At the r²SCAN level, η-Co₃Mo₃C shows a largest atomic moment of 1.91 μB, a magnetisation of 0.80 T, a size of the spin polarisation at Fermi level of 13 % and a lead of parallel spins over the best other order of 68 meV per magnetic atom.

At the r²SCAN level, an AuPd₂Ti₂(010) slab (Cmcm) shows a surface energy of 1.64 J/m².

According to r²SCAN, NbZr₂H₆ (I4/mmm) has a net magnetic moment of 0.00 μB per atom.

According to r²SCAN, the (11-20) surface of ZnMnS2 (P3m1) has a surface energy of 0.54 J/m².

At the r²SCAN level, the (101) surface of ErCoB (Pnma) (no spin) shows a work function of 2.90 eV.

At the r²SCAN level, HfAl2 (I41/amd) shows a net magnetic moment of 0.00 μB per atom.

According to r²SCAN, NiCu₄Se₄ (I4̄2m) has a mean voltage with Li down to 0.05 V of 1.52 V, a capacity for Li down to 0.05 V of 426 mAh/g and a change of volume with Li down to 0.05 V of 81 %.

According to r²SCAN, a RhMnTi₂(210) slab (Fm3̄m) (nonmagnetic calculation) has a surface energy of 2.96 J/m².